First-principles data

HSE06 on r2SCAN geometries predicts that an O atom (bonded to 1 Ga and 2 Zn; 2.71 Å from the defect) at interstitial H (charge -1; as H on metal; nearest metals In at 1.8 Å, Zn at 2.0 Å, Zn at 2.4 Å, Zn at 2.5 Å and In at 3.2 Å) in InGaZnO4 in a low-density amorphous state at 5.24 g/cm³ (remark: such values missed their lab check; a learned potential made the glass; usually not the lowest form at this charge) has a quadrupole coupling C_Q of ¹⁷O of 4.90 MHz.